Calculated properties

formula  symmetry  theory  states at the Fermi level [per eV per atom]
Hf$_{2}$Mn$_{3}$Nb  Amm2  r2SCAN meta-GGA  0.87
SiBiP  Pc  r2SCAN+rVV10  0.14